Calculated properties

thermal ALD of Ni on Ni(111) from Ni(CH2CHCH2)Cp, then CH3OH, doses: 10 Pa for 2 s then 100 Pa for 10 s, with 5 s purges
functional: a mean-field microkinetic model on r²SCAN+rVV10//rev-vdW-DF2 (worse than guessing on published processes)
remark: this model missed its lab check; the model has no sink for the precursor's carbon, so any that stays limits growth; no growth of Ni, with solid C favoured; that may be false, as this functional puts deposition too far uphill
net growth per cycle of nickel at a deposition temperature of 100 °C: 0.00 atoms/nm²
net growth per cycle of nickel at a deposition temperature of 200 °C: 0.00 atoms/nm²
net growth per cycle of nickel at a deposition temperature of 300 °C: 0.00 atoms/nm²
net growth per cycle of nickel at a deposition temperature of 400 °C: 0.0078 atoms/nm²

thermal ALD of NiSi on Ni/Si-terminated NiSi(010) (axes b < a < c) from Ni(EtCp)2, then SiH3N(CH3)2, doses: 10 Pa for 2 s then 100 Pa for 10 s, with 5 s purges
functional: a mean-field microkinetic model on optB88-vdW//rev-vdW-DF2 (worse than guessing on published processes)
remark: this model missed its lab check; growth from the precursor alone may be false; the model has no sink for the precursor's carbon, so any that stays limits growth; unlimited, CVD-like growth from an endless supply of gas, off the film's composition, with solid C favoured; the precursor alone deposits more if its residues can form a compound; not yet steady
net growth per cycle of nickel at a deposition temperature of 400 °C: 0.59 atoms/nm²
net growth per cycle of silicon at a deposition temperature of 400 °C: 1.2 atoms/nm²